Task: estimate the transition-state theory on optB88-vdW//r2SCAN+rVV10 (no better than guessing on published processes) result for the initial uptake of tricarbonyl(trimethylenemethane)ruthenium with no inhibitor on bare Ru(0001) versus α-cristobalite SiO2(101) with 4.9 NH2 per nm² (precursor at 10 Pa) (remark: r2SCAN+rVV10 missed its lab check on sticking probabilities; first steps on ideal surfaces, not a film's selectivity; the limits are for a further step that takes 1 s or no time; the slab has a lower form; this approach missed its lab check on selectivity; uptake on Ru(0001) may be too high; uptake on aminated cristobalite may be too low).
Answer: lower limit of log10 of the uptake rate on Ru(0001) over that on aminated cristobalite (150 °C) 9.7, lower limit of log10 of the uptake rate on Ru(0001) over that on aminated cristobalite (250 °C) 8.8, lower limit of log10 of the uptake rate on Ru(0001) over that on aminated cristobalite (350 °C) 8.1, upper limit of log10 of the uptake rate on Ru(0001) over that on aminated cristobalite (150 °C) 13.4, upper limit of log10 of the uptake rate on Ru(0001) over that on aminated cristobalite (250 °C) 12.4 and upper limit of log10 of the uptake rate on Ru(0001) over that on aminated cristobalite (350 °C) 11.1